DFT results

cubic WPt12 (001) (space group Im-3), 11.1 Å film by r2SCAN → vacuum work function 5.46 eV
CrRu2 (space group Pnma), (100) surface, 5.1 Å film by PBEsol → vacuum work function 4.74 eV
rhombohedral IrCo (10-11) (space group R-3m), 9.1 Å film by HSE06 (remark: doubtful: the cells may differ in a second way, such as a distortion that only some of them made, so their differences needn't come from the stated change) → vacuum work function 4.95 eV
tetragonal BaRhPdSb2 (100) (space group P4/nmm), 7.0 Å film by optB88-vdW → vacuum work function 3.40 eV